Computed values

r2SCAN+SOC gives the (001) facet of monoclinic TlBeCl3 [C2/m] (10.5 Å thick) a valence band maximum below the vacuum level of 7.3 eV.